Relaxed structures from a DFT study of the reaction F* + H* → HF(g) (recombinative desorption) at facing atoms of two dimer rows (Ge-F and Ge-H) on otherwise clean Si(001)-2×1

They can include metastable forms and reference structures, such as a clean host or a free molecule. Learned potentials proposed many of the starting structures, and made any amorphous part.

A slab (FGe2H33Si110), relaxed in r2SCAN+rVV10 with the first 64 atoms held:
146
Lattice="15.3748 0 0 0 15.3748 0 0 0 22.5" pbc="T T F"
H 1.922 0.789 6
H 5.766 0.789 6
H 9.609 0.789 6
H 13.453 0.789 6
H 1.922 3.055 6
H 5.766 3.055 6
H 9.609 3.055 6
H 13.453 3.055 6
H 1.922 4.633 6
H 5.766 4.633 6
H 9.609 4.633 6
H 13.453 4.633 6
H 1.922 6.899 6
H 5.766 6.899 6
H 9.609 6.899 6
H 13.453 6.899 6
H 1.922 8.476 6
H 5.766 8.476 6
H 9.609 8.476 6
H 13.453 8.476 6
H 1.922 10.742 6
H 5.766 10.742 6
H 9.609 10.742 6
H 13.453 10.742 6
H 1.922 12.32 6
H 5.766 12.32 6
H 9.609 12.32 6
H 13.453 12.32 6
H 1.922 14.586 6
H 5.766 14.586 6
H 9.609 14.586 6
H 13.453 14.586 6
Si 1.922 1.922 6.968
Si 5.766 1.922 6.968
Si 9.609 1.922 6.968
Si 13.453 1.922 6.968
Si 1.922 5.766 6.968
Si 5.766 5.766 6.968
Si 9.609 5.766 6.968
Si 13.453 5.766 6.968
Si 1.922 9.609 6.968
Si 5.766 9.609 6.968
Si 9.609 9.609 6.968
Si 13.453 9.609 6.968
Si 1.922 13.453 6.968
Si 5.766 13.453 6.968
Si 9.609 13.453 6.968
Si 13.453 13.453 6.968
Si 0 1.922 8.327
Si 3.844 1.922 8.327
Si 7.687 1.922 8.327
Si 11.531 1.922 8.327
Si 0 5.766 8.327
Si 3.844 5.766 8.327
Si 7.687 5.766 8.327
Si 11.531 5.766 8.327
Si 0 9.609 8.327
Si 3.844 9.609 8.327
Si 7.687 9.609 8.327
Si 11.531 9.609 8.327
Si 0 13.453 8.327
Si 3.844 13.453 8.327
Si 7.687 13.453 8.327
Si 11.531 13.453 8.327
Si 3.914 0 9.679
Si 7.675 0 9.679
Si 11.592 0 9.679
Si 15.356 0 9.69
Si 3.864 3.847 9.691
Si 7.641 3.842 9.68
Si 11.538 3.84 9.682
Si 15.308 3.845 9.687
Si 3.916 7.687 9.681
Si 7.682 7.687 9.685
Si 11.581 7.687 9.682
Si 15.341 7.687 9.682
Si 3.864 11.528 9.691
Si 7.641 11.533 9.68
Si 11.538 11.534 9.682
Si 15.308 11.53 9.687
Si 1.961 0 10.936
Si 9.638 0 10.935
Si 1.946 7.688 10.918
Si 1.888 3.846 10.954
Si 9.586 3.855 10.96
Si 9.639 7.687 10.959
Si 1.888 11.529 10.954
Si 9.586 11.52 10.96
Si 5.799 0 11.135
Si 13.475 0 11.143
Si 5.753 3.837 11.128
Si 13.414 3.835 11.134
Si 5.803 7.687 11.139
Si 13.466 7.688 11.14
Si 5.753 11.538 11.129
Si 13.414 11.54 11.133
Si 1.928 1.919 12.279
Si 9.611 1.916 12.261
Si 1.921 5.792 12.27
Si 9.6 5.768 12.289
Si 1.922 9.583 12.271
Si 9.6 9.606 12.289
Si 1.928 13.455 12.279
Si 9.611 13.458 12.261
Si 5.787 1.919 12.542
Si 5.836 5.752 12.53
Si 13.396 5.754 12.534
Si 5.836 9.622 12.53
Si 13.395 9.621 12.533
Si 5.787 13.455 12.543
Si 13.428 1.919 12.553
Si 13.428 13.456 12.554
Si 3.797 5.766 13.738
Si 3.797 9.61 13.739
Si 3.765 1.794 13.805
Si 11.404 1.819 13.812
Si 0.092 2.01 13.796
Si 7.805 2.025 13.803
Si 0.051 5.636 13.771
Si 7.831 5.682 13.814
Si 11.405 5.901 13.836
Si 11.405 9.474 13.836
Si 0.05 9.737 13.77
Si 7.83 9.691 13.814
Si 7.805 13.348 13.803
Si 0.092 13.363 13.795
Si 3.764 13.583 13.805
Si 11.403 13.557 13.812
Si 1.006 -0.001 14.546
Si 8.675 -0.001 14.536
Si 2.846 3.794 14.53
Si 10.521 3.861 14.526
Si 10.521 11.515 14.526
Si 2.846 11.583 14.53
Si 0.753 7.687 14.563
Ge 3.142 7.688 15.008
Ge 8.495 7.686 14.985
Si 0.621 3.837 15.235
Si 8.304 3.843 15.242
Si 0.62 11.536 15.235
Si 8.304 11.531 15.241
Si 3.236 0.001 15.279
Si 10.895 0 15.271
Si 10.969 7.688 15.36
H 3.509 7.688 16.491
F 7.675 7.686 16.552

A slab (Ge2H32Si110), relaxed in r2SCAN+rVV10 with the first 64 atoms held:
144
Lattice="15.3748 0 0 0 15.3748 0 0 0 22.5" pbc="T T F"
H 1.922 0.789 6
H 5.766 0.789 6
H 9.609 0.789 6
H 13.453 0.789 6
H 1.922 3.055 6
H 5.766 3.055 6
H 9.609 3.055 6
H 13.453 3.055 6
H 1.922 4.633 6
H 5.766 4.633 6
H 9.609 4.633 6
H 13.453 4.633 6
H 1.922 6.899 6
H 5.766 6.899 6
H 9.609 6.899 6
H 13.453 6.899 6
H 1.922 8.476 6
H 5.766 8.476 6
H 9.609 8.476 6
H 13.453 8.476 6
H 1.922 10.742 6
H 5.766 10.742 6
H 9.609 10.742 6
H 13.453 10.742 6
H 1.922 12.32 6
H 5.766 12.32 6
H 9.609 12.32 6
H 13.453 12.32 6
H 1.922 14.586 6
H 5.766 14.586 6
H 9.609 14.586 6
H 13.453 14.586 6
Si 1.922 1.922 6.968
Si 5.766 1.922 6.968
Si 9.609 1.922 6.968
Si 13.453 1.922 6.968
Si 1.922 5.766 6.968
Si 5.766 5.766 6.968
Si 9.609 5.766 6.968
Si 13.453 5.766 6.968
Si 1.922 9.609 6.968
Si 5.766 9.609 6.968
Si 9.609 9.609 6.968
Si 13.453 9.609 6.968
Si 1.922 13.453 6.968
Si 5.766 13.453 6.968
Si 9.609 13.453 6.968
Si 13.453 13.453 6.968
Si 0 1.922 8.327
Si 3.844 1.922 8.327
Si 7.687 1.922 8.327
Si 11.531 1.922 8.327
Si 0 5.766 8.327
Si 3.844 5.766 8.327
Si 7.687 5.766 8.327
Si 11.531 5.766 8.327
Si 0 9.609 8.327
Si 3.844 9.609 8.327
Si 7.687 9.609 8.327
Si 11.531 9.609 8.327
Si 0 13.453 8.327
Si 3.844 13.453 8.327
Si 7.687 13.453 8.327
Si 11.531 13.453 8.327
Si 3.909 0 9.68
Si 7.672 0 9.684
Si 11.597 0 9.681
Si 15.359 0 9.684
Si 3.857 3.845 9.687
Si 7.625 3.844 9.681
Si 11.547 3.843 9.684
Si 15.313 3.845 9.684
Si 3.911 7.687 9.682
Si 7.671 7.687 9.686
Si 11.593 7.687 9.681
Si 15.358 7.687 9.684
Si 3.856 11.53 9.687
Si 7.625 11.531 9.681
Si 11.547 11.531 9.684
Si 15.313 11.53 9.684
Si 1.955 0.001 10.938
Si 9.642 -0.001 10.937
Si 9.578 3.844 10.943
Si 1.954 7.689 10.937
Si 9.639 7.686 10.942
Si 9.578 11.529 10.943
Si 1.889 3.854 10.952
Si 1.889 11.524 10.952
Si 5.794 0 11.139
Si 13.482 0 11.141
Si 5.737 3.84 11.136
Si 13.424 3.841 11.137
Si 5.796 7.687 11.145
Si 13.479 7.687 11.138
Si 5.737 11.534 11.136
Si 13.424 11.533 11.137
Si 1.924 1.922 12.268
Si 9.611 1.919 12.266
Si 1.927 5.781 12.28
Si 9.612 5.766 12.272
Si 1.927 9.596 12.28
Si 9.612 9.607 12.272
Si 1.923 13.455 12.269
Si 9.61 13.454 12.265
Si 5.765 1.92 12.548
Si 13.453 1.921 12.548
Si 5.763 5.757 12.546
Si 13.447 5.763 12.541
Si 5.763 9.617 12.545
Si 13.448 9.612 12.541
Si 5.764 13.455 12.548
Si 13.453 13.453 12.549
Si 3.739 1.811 13.805
Si 11.426 1.816 13.801
Si 0.106 2.026 13.801
Si 7.793 2.022 13.799
Si 7.79 5.624 13.791
Si 0.093 5.667 13.8
Si 3.747 5.869 13.811
Si 11.43 5.879 13.808
Si 3.748 9.506 13.811
Si 11.43 9.497 13.807
Si 0.094 9.704 13.8
Si 7.79 9.75 13.791
Si 0.106 13.344 13.803
Si 7.793 13.353 13.798
Si 3.739 13.565 13.805
Si 11.425 13.561 13.8
Si 8.684 0 14.532
Si 2.856 3.843 14.522
Si 10.542 3.847 14.531
Si 2.857 11.532 14.522
Si 10.539 11.53 14.528
Si 0.99 15.372 14.539
Si 0.962 7.685 14.562
Ge 8.659 7.687 14.615
Si 3.215 0 15.265
Si 10.907 0.001 15.262
Si 0.633 3.847 15.25
Si 8.318 3.83 15.256
Si 10.97 7.688 15.299
Si 0.634 11.523 15.251
Si 8.316 11.545 15.256
Ge 3.26 7.688 15.408

A slab (Ge2H32Si110), relaxed in r2SCAN+rVV10 with the first 64 atoms held:
144
Lattice="15.3748 0 0 0 15.3748 0 0 0 22.5" pbc="T T F"
H 1.922 0.789 6
H 5.766 0.789 6
H 9.609 0.789 6
H 13.453 0.789 6
H 1.922 3.055 6
H 5.766 3.055 6
H 9.609 3.055 6
H 13.453 3.055 6
H 1.922 4.633 6
H 5.766 4.633 6
H 9.609 4.633 6
H 13.453 4.633 6
H 1.922 6.899 6
H 5.766 6.899 6
H 9.609 6.899 6
H 13.453 6.899 6
H 1.922 8.476 6
H 5.766 8.476 6
H 9.609 8.476 6
H 13.453 8.476 6
H 1.922 10.742 6
H 5.766 10.742 6
H 9.609 10.742 6
H 13.453 10.742 6
H 1.922 12.32 6
H 5.766 12.32 6
H 9.609 12.32 6
H 13.453 12.32 6
H 1.922 14.586 6
H 5.766 14.586 6
H 9.609 14.586 6
H 13.453 14.586 6
Si 1.922 1.922 6.968
Si 5.766 1.922 6.968
Si 9.609 1.922 6.968
Si 13.453 1.922 6.968
Si 1.922 5.766 6.968
Si 5.766 5.766 6.968
Si 9.609 5.766 6.968
Si 13.453 5.766 6.968
Si 1.922 9.609 6.968
Si 5.766 9.609 6.968
Si 9.609 9.609 6.968
Si 13.453 9.609 6.968
Si 1.922 13.453 6.968
Si 5.766 13.453 6.968
Si 9.609 13.453 6.968
Si 13.453 13.453 6.968
Si 0 1.922 8.327
Si 3.844 1.922 8.327
Si 7.687 1.922 8.327
Si 11.531 1.922 8.327
Si 0 5.766 8.327
Si 3.844 5.766 8.327
Si 7.687 5.766 8.327
Si 11.531 5.766 8.327
Si 0 9.609 8.327
Si 3.844 9.609 8.327
Si 7.687 9.609 8.327
Si 11.531 9.609 8.327
Si 0 13.453 8.327
Si 3.844 13.453 8.327
Si 7.687 13.453 8.327
Si 11.531 13.453 8.327
Si 3.86 0 9.684
Si 7.622 0 9.68
Si 11.547 0 9.684
Si 15.31 0 9.681
Si 3.906 3.844 9.682
Si 7.675 3.845 9.687
Si 11.593 3.844 9.684
Si 15.359 3.843 9.685
Si 3.861 7.687 9.685
Si 7.62 7.687 9.682
Si 11.548 7.687 9.685
Si 15.313 7.688 9.681
Si 3.907 11.531 9.681
Si 7.675 11.53 9.687
Si 11.592 11.53 9.684
Si 15.359 11.532 9.684
Si 1.89 0 10.937
Si 9.576 0 10.936
Si 1.953 3.845 10.944
Si 1.892 7.688 10.942
Si 9.577 7.687 10.937
Si 1.953 11.531 10.942
Si 9.642 3.852 10.952
Si 9.642 11.523 10.953
Si 5.737 0 11.139
Si 13.424 0 11.141
Si 5.794 3.84 11.136
Si 13.482 3.841 11.138
Si 5.735 7.688 11.145
Si 13.427 7.687 11.138
Si 5.794 11.535 11.136
Si 13.482 11.534 11.138
Si 1.921 1.92 12.265
Si 9.608 1.919 12.267
Si 1.92 5.768 12.272
Si 9.603 5.779 12.28
Si 1.92 9.608 12.271
Si 9.604 9.595 12.28
Si 1.92 13.455 12.266
Si 9.609 13.455 12.269
Si 5.768 1.921 12.548
Si 13.453 1.92 12.549
Si 5.769 5.758 12.545
Si 13.459 5.763 12.542
Si 5.769 9.617 12.545
Si 13.46 9.612 12.542
Si 5.767 13.455 12.547
Si 13.454 13.454 12.549
Si 0.107 1.814 13.802
Si 7.793 1.808 13.803
Si 3.739 2.021 13.797
Si 11.424 2.027 13.801
Si 3.742 5.627 13.791
Si 11.438 5.67 13.8
Si 0.102 5.879 13.808
Si 7.784 5.868 13.812
Si 0.103 9.496 13.808
Si 7.783 9.505 13.81
Si 11.438 9.705 13.8
Si 3.741 9.75 13.789
Si 11.425 13.35 13.803
Si 3.739 13.353 13.797
Si 0.107 13.559 13.803
Si 7.792 13.567 13.804
Si 2.851 0 14.532
Si 10.537 0.001 14.545
Si 0.991 3.845 14.528
Si 8.675 3.842 14.521
Si 0.993 11.528 14.532
Si 8.673 11.532 14.518
Ge 2.875 7.688 14.618
Si 10.567 7.687 14.562
Si 10.897 3.849 15.247
Si 10.895 11.526 15.246
Si 0.629 -0.001 15.262
Si 8.311 0 15.269
Si 3.214 3.83 15.252
Si 0.563 7.687 15.3
Si 3.217 11.545 15.255
Ge 8.269 7.687 15.41

A slab (FGe2H35Si110), relaxed in r2SCAN+rVV10 with the first 64 atoms held:
148
Lattice="15.3748 0 0 0 15.3748 0 0 0 22.5" pbc="T T F"
H 1.922 0.789 6
H 5.766 0.789 6
H 9.609 0.789 6
H 13.453 0.789 6
H 1.922 3.055 6
H 5.766 3.055 6
H 9.609 3.055 6
H 13.453 3.055 6
H 1.922 4.633 6
H 5.766 4.633 6
H 9.609 4.633 6
H 13.453 4.633 6
H 1.922 6.899 6
H 5.766 6.899 6
H 9.609 6.899 6
H 13.453 6.899 6
H 1.922 8.476 6
H 5.766 8.476 6
H 9.609 8.476 6
H 13.453 8.476 6
H 1.922 10.742 6
H 5.766 10.742 6
H 9.609 10.742 6
H 13.453 10.742 6
H 1.922 12.32 6
H 5.766 12.32 6
H 9.609 12.32 6
H 13.453 12.32 6
H 1.922 14.586 6
H 5.766 14.586 6
H 9.609 14.586 6
H 13.453 14.586 6
Si 1.922 1.922 6.968
Si 5.766 1.922 6.968
Si 9.609 1.922 6.968
Si 13.453 1.922 6.968
Si 1.922 5.766 6.968
Si 5.766 5.766 6.968
Si 9.609 5.766 6.968
Si 13.453 5.766 6.968
Si 1.922 9.609 6.968
Si 5.766 9.609 6.968
Si 9.609 9.609 6.968
Si 13.453 9.609 6.968
Si 1.922 13.453 6.968
Si 5.766 13.453 6.968
Si 9.609 13.453 6.968
Si 13.453 13.453 6.968
Si 0 1.922 8.327
Si 3.844 1.922 8.327
Si 7.687 1.922 8.327
Si 11.531 1.922 8.327
Si 0 5.766 8.327
Si 3.844 5.766 8.327
Si 7.687 5.766 8.327
Si 11.531 5.766 8.327
Si 0 9.609 8.327
Si 3.844 9.609 8.327
Si 7.687 9.609 8.327
Si 11.531 9.609 8.327
Si 0 13.453 8.327
Si 3.844 13.453 8.327
Si 7.687 13.453 8.327
Si 11.531 13.453 8.327
Si 3.909 0 9.681
Si 7.673 0 9.689
Si 11.596 0 9.681
Si 15.36 0 9.687
Si 3.859 3.841 9.685
Si 7.635 3.843 9.686
Si 11.549 3.842 9.686
Si 15.323 3.842 9.684
Si 3.9 7.687 9.679
Si 7.659 7.687 9.68
Si 11.585 7.687 9.681
Si 15.348 7.687 9.679
Si 3.859 11.534 9.684
Si 7.634 11.532 9.686
Si 11.549 11.533 9.686
Si 15.323 11.533 9.684
Si 1.957 0 10.941
Si 9.645 0.001 10.943
Si 1.941 7.687 10.928
Si 9.624 7.688 10.933
Si 1.898 3.847 10.957
Si 9.589 3.849 10.957
Si 1.898 11.527 10.957
Si 9.588 11.526 10.957
Si 5.792 0 11.145
Si 13.48 0 11.143
Si 5.739 3.833 11.131
Si 13.432 3.836 11.132
Si 5.783 7.688 11.14
Si 13.469 7.688 11.137
Si 5.738 11.543 11.13
Si 13.432 11.539 11.132
Si 1.92 1.917 12.277
Si 9.611 1.92 12.277
Si 1.889 5.779 12.261
Si 9.579 5.779 12.269
Si 1.889 9.596 12.261
Si 9.579 9.596 12.27
Si 1.92 13.457 12.277
Si 9.611 13.456 12.276
Si 5.773 5.75 12.531
Si 13.473 5.754 12.532
Si 5.773 9.626 12.53
Si 13.473 9.621 12.532
Si 5.759 1.919 12.556
Si 13.449 1.92 12.552
Si 5.758 13.456 12.556
Si 13.449 13.455 12.552
Si 3.734 1.795 13.82
Si 11.426 1.806 13.819
Si 0.099 2.018 13.809
Si 7.788 2.016 13.806
Si 0.117 5.708 13.796
Si 7.79 5.653 13.787
Si 3.734 5.784 13.75
Si 11.436 5.801 13.758
Si 3.734 9.591 13.75
Si 11.435 9.576 13.758
Si 0.117 9.666 13.796
Si 7.789 9.722 13.788
Si 0.1 13.355 13.809
Si 7.788 13.359 13.806
Si 3.734 13.579 13.82
Si 11.425 13.571 13.818
Si 8.683 0 14.542
Si 2.803 3.8 14.533
Si 10.493 3.811 14.539
Si 2.803 11.575 14.535
Si 10.492 11.565 14.538
Si 0.988 -0.001 14.556
Ge 8.346 7.688 14.937
Si 0.614 7.687 14.98
Ge 3.054 7.687 15.049
Si 10.803 7.688 15.015
Si 8.281 3.839 15.248
Si 0.592 3.858 15.229
Si 0.591 11.516 15.23
Si 8.28 11.536 15.248
Si 3.215 0 15.291
Si 10.907 0.001 15.281
H 0.1 7.687 16.381
H 11.342 7.688 16.403
H 3.656 7.688 16.457
F 7.731 7.687 16.586

A slab (FGe2H33Si110), relaxed in r2SCAN+rVV10 with the first 64 atoms held:
146
Lattice="15.3748 0 0 0 15.3748 0 0 0 22.5" pbc="T T F"
H 1.922 0.789 6
H 5.766 0.789 6
H 9.609 0.789 6
H 13.453 0.789 6
H 1.922 3.055 6
H 5.766 3.055 6
H 9.609 3.055 6
H 13.453 3.055 6
H 1.922 4.633 6
H 5.766 4.633 6
H 9.609 4.633 6
H 13.453 4.633 6
H 1.922 6.899 6
H 5.766 6.899 6
H 9.609 6.899 6
H 13.453 6.899 6
H 1.922 8.476 6
H 5.766 8.476 6
H 9.609 8.476 6
H 13.453 8.476 6
H 1.922 10.742 6
H 5.766 10.742 6
H 9.609 10.742 6
H 13.453 10.742 6
H 1.922 12.32 6
H 5.766 12.32 6
H 9.609 12.32 6
H 13.453 12.32 6
H 1.922 14.586 6
H 5.766 14.586 6
H 9.609 14.586 6
H 13.453 14.586 6
Si 1.922 1.922 6.968
Si 5.766 1.922 6.968
Si 9.609 1.922 6.968
Si 13.453 1.922 6.968
Si 1.922 5.766 6.968
Si 5.766 5.766 6.968
Si 9.609 5.766 6.968
Si 13.453 5.766 6.968
Si 1.922 9.609 6.968
Si 5.766 9.609 6.968
Si 9.609 9.609 6.968
Si 13.453 9.609 6.968
Si 1.922 13.453 6.968
Si 5.766 13.453 6.968
Si 9.609 13.453 6.968
Si 13.453 13.453 6.968
Si 0 1.922 8.327
Si 3.844 1.922 8.327
Si 7.687 1.922 8.327
Si 11.531 1.922 8.327
Si 0 5.766 8.327
Si 3.844 5.766 8.327
Si 7.687 5.766 8.327
Si 11.531 5.766 8.327
Si 0 9.609 8.327
Si 3.844 9.609 8.327
Si 7.687 9.609 8.327
Si 11.531 9.609 8.327
Si 0 13.453 8.327
Si 3.844 13.453 8.327
Si 7.687 13.453 8.327
Si 11.531 13.453 8.327
Si 3.908 0 9.68
Si 7.671 0 9.686
Si 11.596 0 9.68
Si 15.36 0 9.687
Si 3.857 3.841 9.683
Si 7.635 3.843 9.684
Si 11.548 3.842 9.686
Si 15.325 3.842 9.685
Si 3.897 7.687 9.683
Si 7.662 7.688 9.683
Si 11.584 7.687 9.682
Si 15.35 7.687 9.68
Si 3.857 11.534 9.683
Si 7.634 11.532 9.683
Si 11.548 11.532 9.686
Si 15.324 11.533 9.685
Si 1.957 0 10.939
Si 9.643 0 10.939
Si 1.938 7.687 10.939
Si 9.627 7.687 10.942
Si 1.899 3.846 10.961
Si 9.587 3.849 10.957
Si 1.899 11.529 10.961
Si 9.587 11.527 10.957
Si 5.791 0 11.142
Si 13.479 0 11.142
Si 5.738 3.831 11.125
Si 13.432 3.832 11.13
Si 5.783 7.688 11.141
Si 13.47 7.688 11.135
Si 5.738 11.544 11.125
Si 13.431 11.543 11.13
Si 1.924 1.915 12.276
Si 9.607 1.917 12.273
Si 1.894 5.778 12.272
Si 9.574 5.777 12.279
Si 1.894 9.597 12.272
Si 9.573 9.598 12.278
Si 1.923 13.46 12.276
Si 9.607 13.459 12.273
Si 5.773 5.744 12.526
Si 13.472 5.753 12.526
Si 5.772 9.631 12.526
Si 13.472 9.622 12.526
Si 5.758 1.919 12.551
Si 13.449 1.918 12.553
Si 5.759 13.456 12.552
Si 13.448 13.457 12.553
Si 3.736 1.792 13.82
Si 11.422 1.802 13.813
Si 0.102 2.013 13.806
Si 7.786 2.017 13.803
Si 7.781 5.643 13.79
Si 0.106 5.692 13.797
Si 3.742 5.777 13.754
Si 11.446 5.797 13.764
Si 3.742 9.598 13.755
Si 11.445 9.578 13.764
Si 0.106 9.682 13.797
Si 7.781 9.732 13.79
Si 0.102 13.361 13.805
Si 7.787 13.357 13.803
Si 3.736 13.582 13.82
Si 11.421 13.573 13.813
Si 8.672 0 14.543
Si 2.809 3.794 14.532
Si 10.494 3.811 14.535
Si 2.809 11.58 14.533
Si 10.493 11.565 14.536
Si 0.999 0 14.551
Si 0.631 7.687 14.911
Ge 8.315 7.687 14.928
Ge 3.059 7.688 15.045
Si 10.773 7.688 14.968
Si 0.597 3.847 15.23
Si 0.596 11.527 15.23
Si 3.224 0 15.296
Si 10.897 0.001 15.278
Si 8.281 3.835 15.251
Si 8.28 11.54 15.251
H 3.64 7.688 16.461
F 7.702 7.688 16.576
